| crystal | symmetry | case | theory | remark | result |
|---|---|---|---|---|---|
| the second transition state in the aqueous cleavage of the Si-Ge bond of SiH2(GeH3)-GeH3 (a cluster model of SiGe) by water (helped by HF) | - | 3 further explicit waters, etchant at 1 mol/L, direct path with no adduct; at this point: 4 H transfers | B3LYP-D4/C-PCM | - | d(Si–Ge) for the bond to the leaving group 4.131 Å; magnitude of the imaginary vibrational frequency 1022 cm⁻¹ |
| CHCCHCCF<sub>2</sub>* → CCCHCCF<sub>2</sub>* + H* on the Al-terminated θ-CuAl<sub>2</sub>(001) surface | - | - | RPBE//rev-vdW-DF2 | - | activation energy from the adsorbed reactant 1.84 eV; transition-state energy referenced to the vapour-phase reactant -1.09 eV |
| the reaction CH3C(CH3)OH* → CH3C(CH2)OH* + H* on Mo(110) | - | - | optB88-vdW//rev-vdW-DF2 | the same calculation in rev-vdW-DF2 missed its lab check | activation energy from the adsorbed reactant 0.45 eV |
| α-quartz SiO2 | P3221 | P on O's site, in its lowest form at each charge | DD-r2SCAN | the spin is unsure; not checked against measurements | ΔV<sub>rel</sub> (q = +1, E<sub>F</sub> = E<sub>V</sub>) 21.5 Å3; relaxation volume for q = +1, E<sub>F</sub> at the CBM 42.2 Å3 |
| AlN(0001), with NH2 on three in four of the top Al atoms and NH3 on the rest | - | reaction N-H* + Mo(NMe2)4 → N-Mo(NMe2)3* + HNMe2 (Mo(NMe2)4 = tetrakis(dimethylamido)molybdenum), 1.00 nm² cell, gas at 10 Pa | transition-state theory on r2SCAN+rVV10 | this method missed its lab check on sticking probabilities; a lower path may exist; a structure isn't fully relaxed; crowded by its periodic images; its electronic state is in doubt; the polar slab has an unscreened field | log10 of the site-normalized net reaction rate in s⁻¹ at 150 °C, with competing channels neglected -16.1; log10 of the site-normalized net reaction rate in s⁻¹ at 250 °C, with competing channels neglected -13.9; log10 of the site-normalized net reaction rate in s⁻¹ at 350 °C, with competing channels neglected -12.4; log10 of the site-normalized net reaction rate in s⁻¹ at 450 °C, with competing channels neglected -11.2 |
| amorphous In-Ga-Zn-O (In:Ga:Zn = 2:1:1) | - | O atom (bonded to 1 In, 1 Ga and 1 Zn; 1.66 Å from the defect) at interstitial H (charge -1; as a hydroxyl; nearest metals In at 2.6 Å, In at 2.6 Å, Ga at 2.6 Å, In at 3.0 Å and In at 3.1 Å) | DFT (r2SCAN) | not checked against measurements; a learned potential made the glass; it may ionize in a larger cell; metals trap two of the electrons, and in HSE06 such forms are almost never as stable as charge +1; includes a lasting rearrangement of the glass; without the cell's charged background, about 0.2 eV higher per unit of positive charge; with the core hole its sign may differ | initial-state contribution to the O 1s binding energy shift from the average over O atoms in the defect-free film -0.04 eV; O 1s binding energy shift without final-state effects, relative to the same atom in the absence of the defect 0.20 eV |
| cubic Nb | Im-3m | interstitial O atom, most stable site, O next to 6 Nb, O taken from O2 gas | PBEsol on rescaled r2SCAN geometries | the same calculation in r2SCAN missed its lab check on heats of solution | E<sub>sol</sub> (no ZPE) -4.01 eV; solution energy including r2SCAN zero-point energy -3.98 eV |
| the gas-phase dissociative ionization e⁻ + Si(NCO)3 → Si(NCO)2⁺ + NCO + 2 e⁻ | - | - | PBE0-D3(BJ)//ωB97X-D3(BJ) | not checked against measurements | thermochemical onset at 0 K 12.39 eV |
| tetragonal Hf<sub>2</sub>Si | I4/mcm | - | DFT (PBEsol) | not checked against measurements | combined area of the spin-up and spin-down Fermi surfaces 16.4 Å⁻²; Fermi velocity averaged over the Fermi surface 5.01 ×10⁵ m/s; Fermi-level DOS per atom 0.431 states/(eV atom) |
| cubic TaC | Fm-3m | interstitial Au atom | RPBE on r2SCAN geometries | not checked against measurements; it pushes an atom of C off its site | dissolution energy of Au, referenced to bulk Au 9.97 eV |
| amorphous In-Ga-Zn oxide (In:Ga:Zn = 5:1:3) | - | In atom (bonded to 5 O; 2.89 Å from the defect) at interstitial H (charge +1; as a hydroxyl; nearest metals Zn at 2.3 Å, In at 2.6 Å, In at 2.7 Å, In at 2.8 Å and In at 2.9 Å) | DFT (r2SCAN) | such values missed their lab check, which had only other elements; a learned potential made the glass | C_Q(¹¹⁵In) -191 MHz; η (EFG) 0.84 |
| one Ar atom on free-standing monolayer h-BN with a six-atom hole (one ring) whose 6 rim atoms each carry one H | - | in its physisorption well | r2SCAN+rVV10 | - | d<sub>⊥</sub> from the sheet midplane 2.60 Å; in-plane radial distance r from the defect center 0.26 Å; Bader charge q on the Ar atom 0.00 e; distance from the guest Ar to the nearest H atom in the sheet 3.19 Å; maximum displacement magnitude u<sub>max</sub> among sheet atoms 0.21 Å; total magnetic moment 0.00 μ_B |
| face-centered cubic Rh | - | substitutional Si atom | DFT (PBEsol) | this method missed its lab check | diagonal component of the isotropic elastic dipole tensor, P<sub>11</sub> = P<sub>22</sub> = P<sub>33</sub> (positive for lattice expansion) -2.7 eV |
| amorphous Al<sub>2</sub>O<sub>3</sub> with 7.2 F atoms/nm² | - | N atom (bonded to 2 H and N) of intact adsorbed N2H4, coverage 0.90 per nm² | r2SCAN ΔSCF on r2SCAN+rVV10 geometries | its lab check passed, but had no case like this; one small patch, and a learned potential made the glass; the surface is metastable, as it has a lower form | N 1s core-electron binding energy (CEBE) from the adsorbate-free substrate's vacuum level on a scale anchored to one measured line 407.22 eV |
| surface reaction CH<sub>3</sub>CH<sub>2</sub>CH<sub>2</sub>(ads) → CH<sub>3</sub>CH<sub>2</sub>CH(ads) + H(ads) on ScSi(010) with mixed Sc/Si termination (c < a < b) | - | - | harmonic transition-state theory on RPBE//rev-vdW-DF2 | the program warned about an electronic state | lg(k<sub>fwd</sub>/s⁻¹) at 200 °C -3.3; lg(k<sub>fwd</sub>/s⁻¹) at 300 °C -0.4; lg(k<sub>fwd</sub>/s⁻¹) at 400 °C 1.7; log10 of the site-normalized backward rate constant in s⁻¹ at unit coverages, 300 °C 7.3 |
| phosphorus–argon neutral-atom pair in isolation | - | lowest electronic state found, relative to the separate atoms | scalar-relativistic r2SCAN | not checked against measurements | V(r = 1 Å) 82.66 eV; V(r = 1.1 Å) 53.92 eV; V(r = 1.2 Å) 35.07 eV; V(r = 1.3 Å) 22.95 eV; V(r = 1.4 Å) 15.22 eV; V(r = 1.5 Å) 10.30 eV |
| Ta(NMe2)5 adsorbed on bare Si(100), with buckled dimers (p(2×2)) | - | coverage 0.85 per nm², intact | RPBE-D3//r2SCAN+rVV10 | the same calculation in r2SCAN+rVV10 missed its lab check; partly dissociated, with a bond stretched by over 18%; at best metastable, as a reacted form is lower in r2SCAN+rVV10 | adsorption energy E<sub>ads</sub> (negative = exothermic) -1.63 eV |
| O vacancy in a-In<sub>2</sub>O<sub>3</sub> | - | mean over 13 sites with 4 In around the O site, Fermi level at the conduction band minimum, against ½O2 | hybrid DFT (HSE06) | a learned potential made the glass; not checked against measurements; some of its traps are shallow in r2SCAN, and may ionise in a larger cell | defect formation energy, q = 0 3.30 eV |
| wurtzite Al0.75Sc0.25N with B on 8.33% of the cation sites | - | (0001) film at -2% biaxial strain, one quasi-random Al32Sc12B4N48 cell | DFT (r2SCAN) | not checked against measurements | ε<sub>⊥</sub>^S (static, E ⊥ c) 9.72; ε<sub>33</sub>^S (static) 11.37 |
| SiH3 adsorbed on Ru(0001) precovered with 2.5 acac per nm² | - | 1.59 nm² cell, acac: acetylacetonate | optB88-vdW//rev-vdW-DF2 | the same calculation in rev-vdW-DF2 missed its lab check on clean surfaces; the clean surface's cell may differ in width | change in adsorption energy relative to the clean surface (positive = weaker binding) 0.30 eV |
| amorphous In-Ga-Zn oxide (In:Ga:Zn = 5:1:6) | - | Ga atom (bonded to 4 O; 3.29 Å from the defect) at an O vacancy holding one H (charge -1; as H on metal; the missing O was bonded to 4 In; nearest metals In at 1.7 Å, In at 2.2 Å, In at 2.3 Å, In at 2.6 Å and In at 3.7 Å) | LAK on r2SCAN geometries | such values missed their lab check; a learned potential made the glass; it may ionize in a larger cell; metals trap two of the electrons, and in HSE06 such forms are almost never as stable as charge +1 | ⁷¹Ga quadrupolar coupling constant C_Q 13.7 MHz |
| Si dangling bond with two Si back bonds and one O back bond near the Si(001)/HfO<sub>2</sub> interface after Cl addition | - | 0.6 Å into the Si from interface 2, the lower (001) face of Si against HfO2 | hybrid DFT (HSE06) | one site in one model; the site was built around H, so may be tight; a lower structure may be missing; not checked against measurements | passivation reaction energy ΔE<sub>r</sub> (products minus reactants, Cl<sub>2</sub> molecules as the atom reservoir, E<sub>F</sub> at mid-gap of Si) -2.75 eV; energy of passivation by HCl with elimination of 1/2 H<sub>2</sub> (E<sub>F</sub> midway between the Si VBM and CBM, negative if exothermic) -1.77 eV |
| the gas-phase reaction MoOCl4 + Si(OH)2(OSiH3)2 → MoO(OSi(OH)(OSiH3)2)Cl3 + HCl | - | second reactant: a molecular model of a geminal silanol; surface modeled: silica | ωB97X-D3(BJ) | the new group bends back onto the metal, which a surface may not allow | ΔS<sub>rxn</sub> at 298 K and 1 bar -63.2 J/(mol K); zero-point energy correction to the reaction enthalpy -6.6 kJ mol⁻¹ |
| tetragonal Al<sub>3</sub>Zr | I4/mmm | Al_Zr–V_Zr defect complex, D023 structure | DFT (PBEsol) | the same calculation in r2SCAN missed its lab check on diffusion in compounds; a lower path may exist | migration barrier in the basal plane 3.32 eV; Q⊥c (formation plus migration), stoichiometric crystal at 300 °C 6.70 eV; migration barrier along c 4.83 eV; defect formation energy plus migration barrier along the c axis, stoichiometric crystal at 300 °C 8.21 eV |